| formula | symmetry | system | theory | remark | result | observed |
|---|---|---|---|---|---|---|
| gaseous InMe2(O2CH)⁺ | - | doublet, cation of: (formato)dimethylindium | ωB97X-D3(BJ) | - | net Hirshfeld charge on the In atom 0.83 e; lowest net Hirshfeld charge of an individual CH₃ ligand 0.05 e; maximum Hirshfeld charge on a single methyl ligand 0.26 e; Hirshfeld charge on the formato ligand -0.14 e; Hirshfeld N_α − N_β for the In atom 0.14; minimum stockholder (Hirshfeld) spin population summed over the atoms of one methyl ligand 0.09 | - |
| gas-phase reaction Cu(iPr-fmd)2 → Cu(iPr-fmd) + iPr-fmd | - | iPr-fmd: N,N'-diisopropylformamidinato | ωB97M-V//PBE0-D3(BJ) | not checked against measurements | ΔH_diss(298 K) of the bond 260.1 kJ/mol; free energy change ΔG for the reaction at 298 K, 1 bar 195 kJ/mol; free energy change ΔG for the reaction at 500 K, 1 bar 150 kJ/mol; free energy change ΔG for the reaction at 700 K, 1 bar 105 kJ/mol | - |
| an N dangling bond (backed by three Ga) near the interface of Si3N4 on the polar faces of Al0.25Ga0.75N | - | 0.9 Å into the Al0.25Ga0.75N from interface 2, the N face, (000-1), of Al0.25Ga0.75N against Si3N4, total charge 0, reaction: N• + H2 → N-H + H | HISS | one path at one site in one model; the released atom ends up bonded, not free; not checked against measurements | reverse activation energy 1.19 eV | - |
| polar orthorhombic (Pca21) Hf0.5Zr0.5O2 with Ga on 6.25% of the cation sites and compensating vacancies on 1.56% of the O sites | - | (001) film at 0% biaxial strain, one quasi-random Hf15Zr15Ga2O63 cell, uniform polarization reversal through the tetragonal structure | r²SCAN | not checked against measurements | ferroelectric switching energy barrier 44.1 meV per formula unit; E_reversed − E_initial (dopants fixed in place) 33.7 meV per formula unit; P_s along c (ΔP/2) 42.7 μC cm⁻² | - |
| amorphous Ga-Zn oxide (Ga:Zn = 1:2) | - | O atom (bonded to 2 Ga and 2 Zn at 1.86 to 2.15 Å), defect-free, quenched sample 1 | LAK on r2SCAN geometries | such values missed their lab check; a learned potential made the glass; the sign means little, as η is near 1 | C_Q (e²qQ/h) of ¹⁷O -1.94 MHz | - |
| Cu(111) with 4.6 F per nm² on its terrace | - | etch step *CuF + *F → CuF2(g) (the Cu is an adatom, and takes F from the terrace), 0.88 nm² cell | rev-vdW-DF2//r2SCAN+rVV10 | not checked against measurements; the open-shell product is less sure | overall barrier including desorption (largest rise from any state to a later one) 2.72 eV | - |
| tungsten | Im-3m | Ni replacing W at the peak of the γ-surface path for a 1/2[11-1] displacement on (112) | r²SCAN | - | net atomic charge of Ni from Bader analysis, site nearest the fault plane -0.50 e; distance between nickel and its closest atom, for Ni on the site nearest the fault plane 2.553 Å; Bader charge of Ni far from the fault -0.33 e; Ni nearest-neighbour distance far from the fault plane 2.735 Å; defect relaxation volume away from the fault, in the bulk-like region -3.9 Å³ | - |
| bare TiN(100) | - | trichloro(cyclopentadienyl)hafnium adsorbed, 1.16 nm² cell | r2SCAN+rVV10 | - | Δμ per cell on adsorption (positive for positive end outward) -0.34 e Å; ΔΦ 0.49 eV; vibrational zero-point term in the adsorption energy 0.04 eV; ΔS_ads^harm at 250 °C, 1 bar -222 J/(mol K) | - |
| clean Mo(110) surface | - | O atom (bonded to C, and to 3 Mo of the surface) of intact adsorbed EtCOOH, at a coverage of 0.89/nm² | RPBE ΔSCF on r2SCAN+rVV10 geometries | its lab check passed, but had no case like this | O 1s binding energy (referenced to the Fermi level, calibrated to one measured line) 531.78 eV | - |
| N diffusion along the Σ11 (113)[1-10] symmetric tilt grain boundary in fcc Rh | - | - | RPBE | the same calculation in r2SCAN missed its lab check | total activation energy for diffusion along [1-10] 0.79 eV; total activation energy for diffusion along [33-2] 0.87 eV; minimum activation energy over directions, referenced to bulk diffusion -0.34 eV; effective boundary activation energy with segregation, Q_gb + E_seg, minus the bulk activation energy (lowest-Q direction) -0.78 eV | - |
| SiI adsorbed on Si-terminated ZrSi2(021) (axes c < a < b) | - | - | RPBE//rev-vdW-DF2 | the same calculation in rev-vdW-DF2 missed its lab check; some starts fell apart, so it may be short-lived | reaction energy to form it from the gases SiH4, HI and H2 -1.35 eV | - |
| bare IrO2 (110) substrate | - | surface Ir atom (bonded to 5 O; 1.3 Å below the surface's top heavy atom; one of 6 alike) | r2SCAN ΔSCF on r2SCAN+rVV10 geometries | its lab check passed, but had no case like this; the thin slab distorts | E_B(Ir 4f7/2) − E_B(substrate Ir 4f7/2) -0.54 eV; Ir 4f7/2 initial-state shift vs. the substrate line -0.52 eV; final-state contribution to the Ir 4f7/2 core-level shift relative to the substrate peak -0.02 eV | - |
| substitutional F at the O site in a-InGaZnO with In:Ga:Zn = 3:1:2 | - | O site, original bond lengths Ga–O 1.85 Å, Zn–O 2.02 and 2.05 Å, In–O 2.11 Å, E_F at the CBM, referenced to ½F2 and ½O2 | HISS | a learned potential made the glass; not checked against measurements; one site in one model | formation energy at charge +1 -0.52 eV | - |
| SiClCH2CHCH2* → SiCH2CHCH2* + Cl* on the Si-terminated NiSi2(111) surface | - | - | RPBE//rev-vdW-DF2 | not checked against measurements | surface reaction energy ΔE, each adsorbate in its own cell -0.07 eV | - |
| Σ3 (110)//(114) asymmetric [1-10] tilt grain boundary in cubic diamond C | - | - | GGA-PBEsol | from thin grains and few k-points, so it can be tenths of an eV off; the two grains' band edges are offset, which narrows the gap; may depend on the cell's size | highest occupied state energy referenced to the bulk valence-band maximum -0.02 eV; lowest empty level referenced to the bulk CBM -2.34 eV | - |
| germanium (100)-(2×1) surface with one OH group and one hydrogen atom per dimer and the groups lined up on one side of the row | - | band of the O-H stretch of weakly hydrogen-bonded OH bonded to Ge (2 modes per cell) at the reacting site after the step O-H* + SiMe3(NMe2) → O-SiMe3* + HNMe2, slab model with a cell area of 1.3 nm² | GGA-PBEsol | the product may have lower forms | harmonic freq. (intensity-weighted avg.) 3453 cm-1 | - |
| the gas-phase reaction B(OMe)3 + NH3 → B(NH2)(OMe)2 + MeOH | - | - | transition-state theory on CCSD(T)//PBE0-D3(BJ) | not checked against measurements; the barrier from the reactants' complex may be much higher | common logarithm of the pseudo-unimolecular rate constant in s⁻¹ at 200 °C with the co-reactant at 100 Pa -9.7; common logarithm of the pseudo-unimolecular rate constant in s⁻¹ at 300 °C with the co-reactant at 100 Pa -7.5; common logarithm of the pseudo-unimolecular rate constant in s⁻¹ at 400 °C with the co-reactant at 100 Pa -6.0 | - |
| stepped 4H-SiC(0001) surface with bilayer steps, H-terminated except at the reaction site | - | reaction PH3(g) → PH2* + H* (dissociative adsorption; PH2 goes to the Si atom and H to the C atom) at an atom of a step's edge and the lower terrace's nearest (bare C and bare Si), 2.62 nm² simulation cell | HSE06-D3(BJ)//r2SCAN+rVV10 | r2SCAN+rVV10 missed its lab check on barriers | forward reaction barrier from the adsorbed state 0.10 eV; E_TS relative to separated reactants -1.72 eV; reverse activation energy 2.24 eV | - |
| amorphous In-Ga-Zn oxide (In:Ga:Zn = 3:1:1) | - | In atom (bonded to 6 O; 3.78 Å from the defect) at interstitial H (charge -1; as a hydroxyl; nearest metals Ga at 2.5 Å, In at 2.7 Å, In at 3.0 Å, In at 3.0 Å and In at 3.3 Å) | r²SCAN | such values missed their lab check, which had only other elements; a learned potential made the glass; it may ionize in a larger cell; metals trap two of the electrons, and in HSE06 such forms are almost never as stable as charge +1; includes a lasting rearrangement of the glass; the sign means little, as η is near 1 | nuclear quadrupole interaction constant C_Q(¹¹⁵In) 212 MHz; quadrupolar asymmetry parameter η_Q 0.90 | - |
| HfZrO4 | Pc | Sr on Hf's site next to interstitial H, polar orthorhombic phase, Hf and Zr in alternate (001) planes, charge -3, C1 symmetry, local vibrational mode: the 3rd highest of 3 | PBEsol at r2SCAN's lattice | - | harmonic vibrational frequency 1065 cm-1 | - |
| iridium | Fm-3m | (331)-oriented surface, stepped surface with (111) terraces, unreconstructed | RPBE on rescaled PBEsol geometries | not checked against measurements | work function Φ 4.94 eV | Ir (fcc, Fm-3m): work function 5.27 eV |
| single gas-phase pair of neutral Lu and Bi atoms | - | b = 0 trajectory on the lowest electronic state found, as a function of relative translational energy | scalar-relativistic r2SCAN | not checked against measurements | distance of closest approach at 300 eV 1.028 Å; distance of closest approach at 1000 eV 0.780 Å; distance of closest approach at 3000 eV 0.589 Å | - |
| gas-phase dissociation TMCTS⁺ → C3H13O4Si4⁺ (SMILES C[SiH]1O[SiH]O[SiH](C)O[SiH](C)O1) (rearranged) + CH3 | - | parent molecule: 2,4,6,8-tetramethylcyclotetrasiloxane | ωB97M-V//ωB97X-D3(BJ) | not checked against measurements | dissociation energy D_0 0.16 eV | - |
| Ir⁺ + F⁻ ion-pair channel in gas-phase electron–IrF collisions | - | - | ωB97M-V//ωB97X-D3(BJ) | not checked against measurements; unsure, as CCSD(T) disagrees; includes a large, rough spin-orbit shift; a ground state's spin is unsure | reaction threshold energy from thermochemistry at 0 K 9.70 eV | - |
| Ni-terminated δ-Ni2Si(100) with As substituted for one Ni atom 0.7 Å below the surface | - | off-site relaxation of As, indices for a cell with b < a < c | BEEF-vdW on rescaled rev-vdW-DF2 geometries | the same calculation in rev-vdW-DF2 missed its lab check on pure metals; the clean slab may be magnetic | E_f(As_Ni) vs. AsH3(g) − 3/2 H2(g) and FM solid Ni -0.53 eV | - |
| Ru(0001)-(2×2) with 0.25 ML of O in hcp sites | - | O atom (bonded to S) of intact adsorbed MeSO3H, at a coverage of 0.99/nm² | RPBE ΔSCF on r2SCAN+rVV10 geometries | not checked against measurements; at best metastable, as a reacted form is lower | core-level O 1s binding-energy shift (relative to O bonded to S in gaseous MeSO3H, after adding the adsorbate-free surface's work function) -1.34 eV | - |
| a shorted capacitor of polar (Pca21) HfO2 (001) between TaN(001) electrodes | - | 8 cation planes thick, rock-salt TaN strained to fit the film, abrupt single-domain model, polarization counted from cubic fluorite | PBEsol on r2SCAN+rVV10 geometries | not checked against measurements; the electrode is strained by up to 6.4%; an electrode reconstructed | out-of-plane internal field E_int in the film (positive if parallel to the polarization) -3.9 MV/cm | - |
| single gas-phase pair of neutral Ca and Ga atoms | - | energetically most favorable electronic state identified | scalar-relativistic r2SCAN | - | highest occupied molecular orbital energy at a separation of 0.2 Å -4.69 eV; highest occupied molecular orbital energy at a separation of 0.25 Å -4.27 eV; highest occupied molecular orbital energy at a separation of 0.3 Å -4.75 eV; highest occupied molecular orbital energy at a separation of 0.35 Å -4.74 eV; highest occupied molecular orbital energy at a separation of 0.4 Å -4.86 eV; highest occupied molecular orbital energy at a separation of 0.45 Å -4.20 eV | - |
| alpha-alumina | R-3c | P substituting for O, total magnetic moment 1 μB for q = +2 and 0 μB for q = +1, metastable configuration at q = +1 | DD-r2SCAN | one charge is never the lowest (negative U); such values missed their lab check | lattice relaxation energy in charge state +2, starting from the relaxed structure of charge state +1 1.50 eV; S (q = +2, from the q = +1 geometry) 28; effective phonon energy ħΩ in charge state +2, along the +2/+1 configuration coordinate 44 meV; lattice relaxation energy in charge state +1, starting from the relaxed structure of charge state +2 1.65 eV; S (q = +1, from the q = +2 geometry) 32; effective phonon energy ħΩ in charge state +1, along the +2/+1 configuration coordinate 44 meV | - |
| amorphous In-Ga-Zn oxide (In:Ga:Zn = 1:3:2) | - | O atom (bonded to 1 Ga and 2 Zn; 3.30 Å from the defect) at interstitial H (charge -1; as H on metal; nearest metals Zn at 1.7 Å, Zn at 1.7 Å, Zn at 2.4 Å, Zn at 3.1 Å and In at 3.1 Å) | r²SCAN | not checked against measurements; a learned potential made the glass; usually not the lowest form at this charge; without the cell's charged background, about 0.2 eV higher per unit of positive charge; with the core hole its sign may differ | initial-state chemical shift of the O 1s binding energy from its mean in the defect-free film -0.49 eV; initial-state O 1s core-level shift (CLS) from the same atom's binding energy in the pristine structure -0.23 eV | - |
| Mo2IrB2 | Pnnm | r2SCAN cell and atomic positions, with b > a > c | LAK + Boltzmann transport with a constant mean free path | the same calculation in r2SCAN missed its lab check; the mean Hall coefficient's sign depends on the scattering that is assumed | initial slope dρ_H/dB of the ordinary Hall resistivity for B ∥ a at 295 K (negative if electron-like) -2.55 ×10⁻¹⁰ m³/C; ordinary Hall coefficient for B ∥ b and ω_cτ ≪ 1 at 295 K (R_H < 0 for electrons) -1.03 ×10⁻¹⁰ m³/C; 295 K low-field ordinary Hall coefficient (B along c, electrons negative, holes positive) 3.90 ×10⁻¹⁰ m³/C; low-field ordinary Hall constant at 295 K, averaged over field directions (positive if hole-like) 0.109 ×10⁻¹⁰ m³/C | - |
| CaAu | Cmcm | r2SCAN structure, axes a < c < b | HSE06 + Boltzmann transport with a constant mean free path | not checked against measurements | transverse orbital magnetoresistance Δρ/ρ at Bλ = 100 T nm (averaged over three axes) 1.4 %; transverse orbital magnetoresistance Δρ/ρ at Bλ = 1000 T nm (averaged over three axes) 39 %; longitudinal orbital magnetoresistance Δρ/ρ at Bℓ = 100 T nm, averaged over three axes 0.50 %; longitudinal orbital magnetoresistance Δρ/ρ at Bℓ = 1000 T nm, averaged over three axes 12 % | - |